a-InGaZnO₄, Zn atom (neighbours O at 1.90, 1.96 and 2.02 Å; nearest metal In at 3.03 Å; 1.89 Å from the defect) at an O vacancy (charge +1; the missing O was bonded to 2 In and 2 Zn; nearest metals Zn at 1.9 Å, In at 2.1 Å, In at 2.4 Å, Ga at 3.0 Å and Zn at 3.4 Å) / LAK on r2SCAN geometries (remark: not checked against measurements; a learned potential made the glass; it may ionize in a larger cell; the isotropic part lacks core polarization; this form is never the stable one in HSE06) / isotropic value of the ⁶⁷Zn hyperfine A tensor: 195 MHz / principal value of A(⁶⁷Zn) with the smallest magnitude: 185 MHz / principal value of A(⁶⁷Zn) with the second-largest magnitude: 187 MHz / largest-magnitude principal value of the ⁶⁷Zn hyperfine tensor: 212 MHz
bare monoclinic HfO2(-111), reaction MoCl5 → MoCl4* + Cl* (dissociative adsorption), 1.31 nm² cell / transition-state theory on HSE06-D3(BJ)//r2SCAN+rVV10 (remark: r2SCAN+rVV10 missed its lab check on barriers) / log10[k(100 °C)/s⁻¹], starting from the adsorbed state: 10.3 / log10[k(200 °C)/s⁻¹], starting from the adsorbed state: 10.8 / log10[k(300 °C)/s⁻¹], starting from the adsorbed state: 11.0 / log10[k(400 °C)/s⁻¹], starting from the adsorbed state: 11.3
CoCl(NH₂)⁻ + Cl dissociation channel of electron attachment to an isolated CoCl₂(NH₂) molecule / r2SCAN-D4//ωB97X-D3(BJ) (remark: not checked against measurements) / E_th (thermochemical, 0 K): 1.17 eV
(0001) face of wurtzite-structure ZnO after hydroxylation, carrying 5.6 OH bridges per nm², surface O atom (bonded to H and Zn, and to Ga of the adsorbate; donating an H bond to O; 0.5 Å above the adsorbate-free surface's top heavy atom) beside the adsorbed product of the step O-H* + GaEt3 → O-GaEt2* + C2H6, coverage 0.92 × 10¹⁴ cm⁻² / r2SCAN ΔSCF on r2SCAN+rVV10 geometries (remark: its lab check passed, but had no case like this; the slab has an unscreened polarization field; the slab's own field lowers the top's lines by roughly 0.2 eV against the substrate's; the product may have lower forms) / O 1s binding energy (referenced to the vacuum level of the adsorbate-free surface, calibrated to one measured line): 534.41 eV / XPS chemical shift of O 1s from the substrate component: 1.13 eV / O 1s CLS in the initial-state approximation, relative to the substrate peak: 0.07 eV
gas-phase reaction GeMe3(CF3) → GeMe2(CF3) + Me / r2SCAN-D4//PBE0-D3(BJ) / bond dissociation enthalpy at 298 K: 315.7 kJ/mol
W(110) + 7.1 O/nm² (adsorbed on the bare surface), removal of one surface atom as W(g), surface area of 0.85 nm² per cell / rev-vdW-DF2//r2SCAN+rVV10 (remark: not checked against measurements; an upper bound) / removal energy at the easiest site found, with any ligands taken from the surface: 10.02 eV
hydroxyl-terminated α-Al₂O₃(0001) at a bridging OH coverage of 15.3 nm⁻², Ru atom (in C5H5Ru; bonded to 5 C, and to 3 O of the surface) of the adsorbed product of the step O-H* + RuCp2 → O-Ru(C5H5)* + CpH, coverage 0.73 × 10¹⁴ cm⁻² / PBEsol ΔSCF on r2SCAN+rVV10 geometries (remark: its lab check passed, but had no case like this; its calibration, in a metal, may not carry over; the product may have lower forms; less sure for a transition metal in a compound) / Ru 3d5/2 binding energy (referenced to the vacuum level of the adsorbate-free surface, calibrated to one measured line): 284.27 eV
dissociative electron attachment to gas-phase NbF₂Cl yielding F⁻ and NbFCl / PBE0-D3(BJ)//ωB97X-D3(BJ) (remark: not checked against measurements) / E_th (thermochemical, 0 K): 2.55 eV
AlMe2Cl adsorbed on amorphous Si3N4 with 4.3 NH2 and 4.3 NH per nm², coverage 0.86 per nm², intact / r2SCAN+rVV10 (remark: not checked against measurements; one small patch, and a learned potential made the glass; the surface is metastable, as it has a lower form) / adsorption energy relative to half a free dimethylaluminium chloride molecule, [AlMe2Cl]2: -1.26 eV
CaCoSi (P4/nmm), r2SCAN-relaxed structure / HSE06 + Boltzmann transport with a constant relaxation time (remark: the same calculation in r2SCAN missed its lab check on Hall coefficients for a constant mean free path; without dispersion, so weakly bound layers or chains may lie too far apart) / 295 K ordinary Hall coeff. (low field, B along a, − for electrons, + for holes): 2.44 ×10⁻¹⁰ m³/C / low-field ordinary Hall coefficient R_H at 295 K for B ∥ c: 2.73 ×10⁻¹⁰ m³/C / directional mean of the ordinary Hall coefficient for ω_cτ ≪ 1 at 295 K (R_H < 0 for electrons): 2.53 ×10⁻¹⁰ m³/C
the reaction Ni(PF3)4(g) + AlH3(N(CH3)3)(g) → NiAl(s) + N(CH3)3(g) + 4 PF3(g) + 3/2 H2(g) / optB88-vdW//rev-vdW-DF2 (remark: this method missed its lab check, putting depositions too far uphill) / reaction energy (electronic): 0.81 eV / thermodynamic driving force as ΔG of reaction at 200 °C, each gas at 1 bar: -2.60 eV / thermodynamic driving force as ΔG of reaction at 300 °C, each gas at 1 bar: -3.24 eV / thermodynamic driving force as ΔG of reaction at 400 °C, each gas at 1 bar: -3.87 eV
amorphous 1:2:1 indium-gallium-zinc oxide, In atom (bonded to 5 O; to 6 O without the defect; 3.66 Å from the defect) at an O vacancy (charge +2; the missing O was bonded to 1 Ga and 3 Zn; nearest metals Zn at 2.2 Å, Zn at 2.4 Å, Ga at 2.7 Å, Zn at 2.9 Å and In at 3.5 Å) / HSE06 on r2SCAN geometries (remark: such values missed their lab check, which had only other elements; a learned potential made the glass; the sign means little, as η is near 1) / quadrupole coupling constant C_Q of ¹¹⁵In: -165 MHz
bare (100)-oriented silicon surface with asymmetric dimers in a primitive (2×2) pattern, C atom (bonded to H, O and 2 C) of intact adsorbed iPrOH, coverage 0.85 × 10¹⁴ cm⁻² / r2SCAN on r2SCAN+rVV10 geometries (remark: less sure, as electrons probably drifted into a level that the hole pulls down) / final-state Bader charge of C, including the core-hole charge: -0.67 e / core-hole-induced increase in the adsorbate's Bader electron count (overestimates CT): 0.25
bare Ru(0001) slab, methoxo(methyl)bis(methylcyclopentadienyl)hafnium adsorbed, A = 1.01 nm² per cell / r2SCAN+rVV10 (remark: crowded by its periodic images; the adsorbed molecule has a nearly broken bond) / Δμ_z of the cell on adsorption, with z along the outward normal and positive meaning positive end outward: 1.16 e Å / ΔΦ_ads: -2.12 eV / ΔZPE for adsorption: -0.11 eV
dipolar dissociation (DD) channel e⁻ + TiClBr₃ → Cl⁻ + [TiBr₃]⁺ + e⁻ (gas phase) / r2SCAN-D4//ωB97X-D3(BJ) (remark: not checked against measurements) / E_th (thermochemical, 0 K): 8.96 eV
Al(111) (clean surface), Zn atom (bonded to 2 C, and to 2 Al of the surface) of intact adsorbed ZnEt2, coverage 0.91 × 10¹⁴ cm⁻² / r2SCAN on r2SCAN+rVV10 geometries (remark: at best metastable, as a reacted form is lower) / Bader charge on Zn in the ground state: 0.18 e / final-state Bader charge of Zn, including the core-hole charge: 0.27 e / core-hole-induced increase in the adsorbate's Bader electron count (overestimates CT): 0.98